DFT results

Calculations on an ordered monolayer of the alcohol C12H26O (R-OH → RO* + ½ H2, R = dodecyl) on adsorbate-free Ta(110) surface (areal density 5.21 nm⁻², 2-molecule supercell) with rev-vdW-DF2 (remark: this kind of calculation missed its lab check; such tilts were far too large) yield an average cant angle of the tails, measured from the surface normal of 24 deg. With ωB97M-V//ωB97X-D3(BJ), we obtain for gaseous YCl3(py) (name: trichloro(pyridine)yttrium) a C 2p contribution to the orbital occupied by the extra electron at the optimized anion geometry of 71 %, a N 2p contribution to the orbital occupied by the extra electron at the optimized anion geometry of 22 % and an rms radius of the anion orbital holding the extra electron after geometry relaxation of 2.0 Å. Calculations on InAlP2 (P-4m2) with S on 3.12% of the P sites (6.8×10²⁰ cm⁻³) (ordered alloy, periodic array of neutral dopants, at the undoped r2SCAN lattice, no spin-orbit coupling) with r2SCAN (remark: the same calculation in HSE06 missed its lab check; the sampled k-points may miss some valleys) yield a m*_e,opt of the undoped host at matched carrier density with jellium compensation of 0.427 m₀ and a bare free-carrier plasmon energy of the impurity-free host with the same number of added electrons in jellium of 1.48 eV. Calculations on an In atom (bonded to 5 O; 3.96 Å from the defect) at an O vacancy holding one H (charge -1; as H on metal; the missing O was bonded to 1 In, 1 Ga and 1 Zn; nearest metals Zn at 1.9 Å, Ga at 1.9 Å, In at 2.2 Å, Ga at 3.2 Å and In at 3.7 Å) in a-In–Ga–Zn–O with cation ratio In:Ga:Zn = 3:2:1 with r2SCAN (remark: such values missed their lab check, which had only other elements; a learned potential made the glass; metals trap two of the electrons, and in HSE06 such forms are almost never as stable as charge +1) yield a ¹¹⁵In NQCC (C_Q) of -288 MHz and an asymmetry η_Q of the quadrupole coupling tensor of 0.39. With HSE06-D3(BJ)//r2SCAN+rVV10, we obtain for the ligand transfer F* + SiCl3(CH3) → Cl* + SiFCl2(CH3), which hands Cl to a top In atom (originally bonded to 3 O and 3 F) on fluorinated bixbyite In2O3(111), with 3.4 F per nm² (1.78 nm² cell) (remark: not checked against measurements; the reagent may bind far more strongly at the surface's O) a binding energy of the reactant on the surface before reaction (negative if bound) of -0.59 eV. Calculations on a Ga atom (bonded to 5 O; 3.99 Å from the defect) at an O vacancy holding two H (charge 0; as two H on metals; the missing O was bonded to 2 Ga and 1 Zn; nearest metals Ga at 1.7 Å, Ga at 1.9 Å, Zn at 2.0 Å, Ga at 3.0 Å and Ga at 3.2 Å) in amorphous Ga-Zn-O with Ga:Zn = 5:1 with LAK on r2SCAN geometries (remark: such values missed their lab check; a learned potential made the glass; the sign means little, as η is near 1) yield a ⁷¹Ga C_Q of 16.2 MHz. With PBEsol, we obtain for the band of the antisymmetric N-H stretch of NH2 bonded to two Ru (2 modes per cell) at the reacting site after the step N2H4 → NH2* + NH2* (N2H4 dissociates at its N-N bond) on bare ruthenium (0001) substrate (cell area 1.0 nm²) (remark: not checked against measurements; the product may have lower forms) an out-of-plane IR intensity per cell of 0.0 km/mol. With r2SCAN, we obtain for the 108 O atoms in amorphous In-Ga-O with In:Ga = 2:1 (defect-free, melt-quenched sample 6) (remark: not checked against measurements; a learned potential made the glass) an initial-state σ(ΔE_B) of O 1s across atoms of 0.29 eV, a min. O 1s ΔE_B (initial state, vs. mean) of -0.64 eV and a highest initial-state O 1s core-level shift (CLS) with respect to the atoms' mean binding energy of 0.80 eV. With optB88-vdW//rev-vdW-DF2, we obtain for CH2CH2I adsorbed on CH2CHCHCH2-precovered Mo(110) with 1.8 CH2CHCHCH2 per nm² (surface cell area 1.12 nm²) (remark: the same calculation in rev-vdW-DF2 missed its lab check on clean surfaces; an adsorbed state may be short-lived; the layer has a lower arrangement that the search missed) a formation energy relative to CH4(g), HI(g) and H2(g) of 0.31 eV. With DD-PBE0 on HSE06 geometries, we obtain for the C(O)–Zr(Hf) complex in monoclinic HfO2 (charge +3, spin 1/2, on the O site with 3 Hf at a mean 2.08 Å, about C1 symmetry, nucleus: Hf with 7 O at 2.07 to 2.20 Å, 2.91 Å from the atom with the most spin) (remark: the isotropic part lacks core polarization) a ¹⁷⁷Hf Fermi contact hyperfine interaction of 15.1 MHz and an axial part (A∥ − A_iso)/2 of the ¹⁷⁷Hf hyperfine tensor of 1.78 MHz. With r2SCAN, we obtain for a Zn atom (bonded to 4 O; 3.82 Å from the defect) at an O vacancy holding two H (charge +2; as one H on metal and a hydroxyl; the missing O was bonded to 1 Ga and 3 Zn; nearest metals Zn at 1.7 Å, Zn at 2.0 Å, Zn at 2.9 Å, Ga at 3.0 Å and Zn at 3.1 Å) in amorphous Ga-Zn-O with Ga:Zn = 1:2 (remark: such values missed their lab check; a learned potential made the glass; includes a lasting rearrangement of the glass) a C_Q (e²qQ/h) of ⁶⁷Zn of 11.4 MHz and an asymmetry η_Q of the quadrupole coupling tensor of 0.81. With r2SCAN ΔSCF on r2SCAN+rVV10 geometries, we obtain for a C atom (bonded to O and Mo, and to N of the surface) of intact adsorbed Mo(CO)6 on bare GaN(10-10) surface (areal coverage of 1.01 per square nanometer) (remark: not checked against measurements) an initial-state part of the C 1s shift (relative to C bonded to O and Mo in gaseous hexacarbonylmolybdenum) of 0.34 eV. Calculations on Mn_Zn at the 180° domain wall parallel to (21-30) in hexagonal wurtzite ZnO (IDB* inversion domain boundary, kinks every 2½ unit cells, wall step by motion of these kinks, defect charge 0, 1 defect per 89 Å² of wall) with r2SCAN+rVV10 yield a smallest Mn bond length, most stable domain-wall configuration of 2.01 Å, a QTAIM (Bader) net charge of Mn at its lowest-energy position at the domain wall of 1.43 e, a magnetic moment of Mn (at its best place at the wall) of 4.46 μB, a distance from Mn to its nearest bonded neighbour in the preferred domain of 2.03 Å, a Q_B(Mn), lower-energy domain of 1.43 e and a magnetic moment of Mn (in its preferred domain) of 4.46 μB. With harmonic transition-state theory on optB88-vdW//rev-vdW-DF2, we obtain for the reaction AlH(Cp)* → AlH* + (Cp)* on Al/Rh-terminated RhAl(110) (remark: the same calculation in rev-vdW-DF2 missed its lab check on barriers; an adsorbate's ring lies on the surface, and has nearly left its metal) a log10 k_f(200 °C) in s⁻¹ of 11.1, a log10 k_f(300 °C) in s⁻¹ of 11.5 and a log10 k_f(400 °C) in s⁻¹ of 11.8. With r2SCAN-D4//ωB97X-D3(BJ), we obtain for the protolysis reaction TaI5(g) + (CH3)3CNH2(g) → Ta((CH3)3CNH)I4(g) + HI(g) (remark: the same calculation in ωB97M-V missed its lab check on transition metals' reaction enthalpies) an enthalpy change of the reaction at 298 K of 4.9 kJ mol⁻¹. With RPBE//rev-vdW-DF2, we obtain for the reaction Cu(P(CH3)3)(acac)* → Cu(P(CH3)3)* + acac* on Al-terminated θ-CuAl2(001) precovered with 1.6 acac per nm² (1.83 nm² cell, acac: acetylacetonate) (remark: the layer rearranges into a higher form than its reference, and a lower one may exist; only an estimate, as no saddle converged; the clean surface's value is doubtful) a transition-state destabilization relative to the clean surface, both energies referenced to the gas (positive = less stable) of 0.96 eV. With r2SCAN + T-matrix and Boltzmann transport, we obtain for Ti on Ga's site in zinc-blende GaAs (F-43m) (charge -1, 2 unpaired electrons, no free-carrier scattering, 1e20 defects/cm³) (remark: this method missed its lab check on dopants that give free carriers; the defect's scattering is probably a little low; leaves out scattering by the defect's spin or reorientation) a relative decrease in lattice thermal conductivity κ_L at 300 K of 31 % and an excess thermal resistivity at 300 K of 11 m K/kW. Calculations on a Zn atom (bonded to 5 O; 3.96 Å from the defect) at interstitial H (charge -1; as H on metal; nearest metals Zn at 1.7 Å, Zn at 2.0 Å, Zn at 2.4 Å, Zn at 2.5 Å and Zn at 2.9 Å) in amorphous Ga-Zn oxide (Ga:Zn = 1:5) with LAK on r2SCAN geometries (remark: such values missed their lab check; a learned potential made the glass; usually not the lowest form at this charge) yield a C_Q (e²qQ/h) of ⁶⁷Zn of -11.5 MHz. Calculations on interstitial H in amorphous In-Si-O with an In/Si atomic ratio of 5/1 (site average) with HSE06 (relaxed in HSE06) + transition-state theory with r2SCAN prefactors (remark: a learned potential made the glass; not checked against measurements) yield a log10(k/s⁻¹) for the lowest-barrier proton transfer between O atoms at 100 °C, q = +1 of 4.7, a log10(k/s⁻¹) for the lowest-barrier proton transfer between O atoms at 250 °C, q = +1 of 7.1 and a log10(k/s⁻¹) for the lowest-barrier proton transfer between O atoms at 400 °C, q = +1 of 8.5. With HSE06//r2SCAN+rVV10, we obtain for hydroxylated monoclinic ZrO2(001) with a bridging OH coverage of 7.5 per nm², in which 3.7 OH per nm² have been replaced by F (1.07 nm² surface cell) an E_VBM − E_vac for the upper half of the slab of -8.61 eV and a local LUMO energy in the slab's upper half (vacuum level as zero) of -3.07 eV. Calculations on Ca(i) in diamond cubic Si (Fd-3m) (charge state 0, S = 1, approximately C_3v symmetry) with PBEsol on HSE06 geometries (remark: probably depends on the cell's size) yield a spin population summed over all Ca atoms of 0.10 electrons and a spin population summed over all Si atoms of 1.90 electrons. With HSE06-D3(BJ)//r2SCAN+rVV10, we obtain for the reaction O-H* + Ti(OEt)4 → O-Ti(OEt)3* + EtOH (first ligand exchange) on hydroxylated TiO2 (anatase) (001), 4.7 terminal OH/nm^2 (1.28 nm² surface cell) (remark: r2SCAN+rVV10 missed its lab check on barriers; no saddle was found; other bonds change too; the barrier from the intact adsorbed state is unknown; the path ends above the lowest product, and the step's own rise may be far lower; the path is probably at a poor site) an overall energy barrier including desorption (largest rise from any state to a later one) of 0.50 eV. With LAK on r2SCAN+rVV10 geometries, we obtain for the 2H polytype of WSe2 (P63/mmc) with fluorine replacing 6.25% of the selenium (2.0×10²¹ dopant atoms per cm³) (bulk, supercell with neutral dopants, fixed undoped r2SCAN+rVV10 lattice, Wyckoff site symmetry m, spin-orbit coupling omitted) (remark: not checked against measurements; another form is close in energy, and other methods may prefer it) a net magnetic moment per dopant of 1 μB, a spin magnetic moment at the F site of 0.05 μB and a magnetic moment on the atoms neighboring F of 0.90 μB. Calculations on vacancy-mediated vanadium diffusion on the tantalum sublattice in θ-NTa (path: the lowest for long-range travel within one plane) with r2SCAN (remark: not checked against measurements) yield an E_m of 3.40 eV, a migration volume (positive if pressure raises the barrier) of 3.3 Å³, a rate of change of the diffusion barrier with equibiaxial tensile strain in the (001) plane of -175 meV/%, a (∂E_m/∂ε)_min over orientations, uniaxial stress along [100], tension positive of -118 meV/% and an upper limit over orientations of the slope of hopping barrier versus tensile strain, uniaxial loading along [100] of 50 meV/%. Calculations on a vanadium-for-aluminum substitution in ordered Ga0.875Al0.125As (F-43m) (alloy with an ordered atomic arrangement) with HSE06 (remark: this method missed its lab check) yield a most positive stable charge state of 0.00 e and a lowest charge state that is stable of -1 e. Calculations on a C atom (bonded to 2 C and Si) of intact adsorbed SiPh(OMe)3 on dehydrated a-SiO2 surface carrying free OH groups (1.4 per nm²) alongside strained, exposed Si atoms (areal coverage of 0.69 per square nanometer) with r2SCAN ΔSCF on r2SCAN+rVV10 geometries (remark: not checked against measurements; one small patch, and a learned potential made the glass; the surface is metastable, as it has a lower form; at best metastable, as a reacted form is lower) yield a core-level C 1s binding-energy shift (relative to C bonded to 2 C and Si in gaseous SiPh(OMe)3) of 0.86 eV, an initial-state part of the C 1s shift (relative to C bonded to 2 C and Si in gaseous SiPh(OMe)3) of 1.44 eV and a final-state (screening) part of the C 1s shift (relative to C bonded to 2 C and Si in gaseous SiPh(OMe)3) of -0.58 eV. With r2SCAN on HSE06 geometries, we obtain for the V(Al)–H(i) complex in theta-Al2O3 (C2/m) (charge -1, spin 1/2, on the Al site with 4 O at a mean 1.77 Å, about Cs symmetry, nucleus: Al with 4 O at 1.75 to 1.80 Å, 3.13 Å from the atom with the most spin, mean of 2 alike) (remark: the isotropic part lacks core polarization) a ²⁷Al Fermi contact coupling A_iso of -1.16 MHz and a ²⁷Al anisotropic hyperfine constant b (A∥ = a + 2b) of 0.56 MHz. With PBEsol + harmonic transition-state theory on rescaled r2SCAN geometries and vibrations, we obtain for nitrogen hopping between interstitial positions in CW2 (P-31m) (resting configuration: N substituting for C, displaced C atom pushed off its site, minimum-diffusivity direction [001]) (remark: not checked against measurements; the lowest interstitial has a host atom off its site, which may take a high barrier to reach; in the undisturbed crystal it would dissolve less, bind to vacancies more strongly and perhaps move faster; one saddle of the network is mostly a move of host atoms, with an assumed prefactor; most of the impurity would be trapped at vacancies, so a measured diffusivity would be lower; reaching this path from the most stable site may cost more) a base-10 logarithm of the diffusivity D (m²/s) at 100 °C of -36.3, a base-10 logarithm of the diffusivity D (m²/s) at 400 °C of -23.3, a base-10 logarithm of the diffusivity D (m²/s) at 800 °C of -17.3, an effective activation energy of diffusivity, −k_B d(ln D)/d(1/T), at 400 °C of 2.15 eV and a log10 of the diffusion pre-exponential factor D_0 (m²/s) at 400 °C of -7.2. Calculations on an O atom (neighbours In at 2.14 Å (which has 6 O), In at 2.15 Å (5 O), In at 2.15 Å (6 O), In at 2.17 Å (6 O)) in amorphous In-Zn-O with In:Zn = 5:1 (quench 7, defect-free, rearranged to lower energy, 1 eV broadening, energies calibrated to expt. ZnO peak) with LAK with a full core hole on r2SCAN geometries (remark: not checked against measurements; a learned potential made the glass) yield an O K-edge XAS peak cross-section (1st of 4 peaks) of 1.04 Mb, a peak absorption cross section at the oxygen K edge (2nd peak out of 4) of 0.63 Mb, an O K-edge absorption cross section at the 3rd of 4 peaks of 0.73 Mb and a maximum cross-section of the 4th of 4 peaks in the O K-edge absorption spectrum of 0.46 Mb. With r2SCAN+rVV10//rev-vdW-DF2, we obtain for solid Hf(C16H34N2O2)2 (C16H34N2O2 has SMILES CN(CCN(C)CC([O-])C(C)(C)C)CC([O-])C(C)(C)C) (disordered molecular solid treated as ordered, P-1 symmetry, primitive cell of 2 formula units, packing assumed from the corresponding zirconium compound) (remark: the same calculation in rev-vdW-DF2 missed its lab check on differences between like compounds) an energy of sublimation in the static-lattice approximation of 170.5 kJ mol⁻¹ and an enthalpy of sublimation at 298 K, estimated as the static sublimation energy minus 2RT of 165.5 kJ mol⁻¹. Calculations on Pd on Al's site in wurtzite AlN (P63mc) (charge 0, spin 3/2, about C3v symmetry, nucleus: Al with 4 N at 1.88 to 1.89 Å, 3.11 Å from the atom with the most spin, mean of 3 alike) with PBEsol on HSE06 geometries (remark: the isotropic part lacks core polarization) yield a ²⁷Al Fermi contact coupling A_iso of -0.08 MHz and a ²⁷Al anisotropic hyperfine constant b (A∥ = a + 2b) of 0.52 MHz. With r2SCAN ΔSCF on r2SCAN+rVV10 geometries, we obtain for an O atom (in C4H11O3Si; bonded to C and Si) of the adsorbed product of the step O-Si(OEt)3* + H2O → O-Si(OH)(OEt)2* + EtOH (earlier: Si(OEt)4 binds at O-H and loses OEt as EtOH) on amorphous InGaZnO4 surface with OH at an areal density of 6.9 nm⁻² (areal coverage of 0.86 per square nanometer) (remark: its lab check passed, but had no case like this; one small patch, and a learned potential made the glass; the surface is metastable, as it has a lower form; the product may have lower forms) an O 1s binding energy (referenced to the vacuum level of the adsorbate-free surface, calibrated to one measured line) of 536.42 eV, an O 1s chemical shift referenced to the substrate's own O 1s line of 1.88 eV, an initial-state term of ΔE_B(O 1s) relative to the substrate line of 0.03 eV and an O 1s core-level shift from the substrate line (final-state part only) of 1.85 eV.